formula; symmetry; case; method; remark; total spin magnetic moment of the cell [Bohr magnetons]; highest spin moment of any atom [Bohr magnetons]
Ta2O5; Cmmm; P substituting for O (site 1 of 3), 10% P; r2SCAN; doubtful; 0.158; 0.040